- SiTe2 (No. 14), p-type carriers: r2SCAN with spin–orbit coupling (remark: The undoped crystal's own electrons and holes change the coefficient by 10 μV/K or more up to 10¹⁸ per cm³ at 900 K, and the second set's often at heavier doping and lower temperature too. Those values hang on the gap, and on giving electrons and holes the same relaxation time. r2SCAN usually makes a gap too narrow. HSE06 gives these bands a gap of 1.17 eV) largest ratio of power factor to scattering time at 300 K with a thermopower of at least 100 μV/K in magnitude 3.3 ×10¹⁰ W/(m K² s)
- MgTe (No. 166), at a temperature of 600 K: r2SCAN+rVV10 frequency below which phonons contribute 50% of κL in 100 nm grains 42 1/cm, frequency below which phonons contribute 90% of κL in 100 nm grains 82 1/cm